MS-PBEl predicts that HgYb [Pm-3m] (remark: doubtful) has a density of states N(E) averaged over approximately EF ± 0.2 eV of 0.485 states/eV per atom and an average vF of 7.923 10⁵ m/s.
GGA-PBEsol gives a (11-20)-oriented Ir3Si2 surface [P-3m1] (d_slab = 6.0 Å) a density of states N(E) averaged over approximately EF ± 0.2 eV of 0.613 states/eV per atom.
MS-PBEl predicts that a (001)-oriented Nb2Ta surface [I4/mmm] (d_slab = 9.8 Å) has a density of states N(E) averaged over approximately EF ± 0.2 eV of 0.985 states/eV per atom.
r²SCAN predicts that a (001) film of WCr (about 12 Å thick) has a density of states N(E) averaged over approximately EF ± 0.2 eV of 0.953 states/eV per atom.
TM predicts that MoTi2 [I4/mmm] has a density of states N(E) averaged over approximately EF ± 0.2 eV of 1.617 states/eV per atom and an average vF of 2.609 10⁵ m/s.
BEEF-vdW predicts that MnS4Ti [P2/m] has a density of states N(E) averaged over approximately EF ± 0.2 eV of 0.168 states/eV per atom, a spin polarization near EF of -33.62 % and a largest local spin magnetic moment μ_spin of 2.863 Bohr magnetons.
r²SCAN+SOC predicts that the (001) surface of ZrWGe [Pnma] (12.4 Å film) has a density of states N(E) averaged over approximately EF ± 0.2 eV of 0.530 states/eV per atom.
WC gives AlIn4PSb4 [Imm2] a density of states N(E) averaged over approximately EF ± 0.2 eV of 0.014 states/eV per atom.
LDA predicts that NaPoSe2 [I41/amd] has a density of states N(E) averaged over approximately EF ± 0.2 eV of 0.227 states/eV per atom.
r²SCAN predicts that the (11-20) surface of TaFeGe [P63mc] (6.1 Å film) has a density of states N(E) averaged over approximately EF ± 0.2 eV of 0.568 states/eV per atom, a spin polarization near EF of -4.44 % and a largest local spin magnetic moment μ_spin of 2.793 Bohr magnetons.
r²SCAN gives the (11-20) surface of Mn4ZnGaC2 [P-6m2] (4.3 Å film) a density of states N(E) averaged over approximately EF ± 0.2 eV of 0.568 states/eV per atom, a spin polarization near EF of -18.98 % and a largest local spin magnetic moment μ_spin of 3.211 Bohr magnetons.
r²SCAN predicts that rhenium(VI) oxide (ReO3) [P6/mmm] has a density of states N(E) averaged over approximately EF ± 0.2 eV of 0.192 states/eV per atom and an average vF of 7.595 10⁵ m/s.